Crystal; Space group; System; Theory; Result
In6AlAs4Sb3; Imm2; +0.5% biaxial strain in the (001) plane; LDA; volume 29 Å³/atom
BaPbSn2O6; Amm2; -; PBE; hole mass (harmonic mean over directions) 1.415 m_e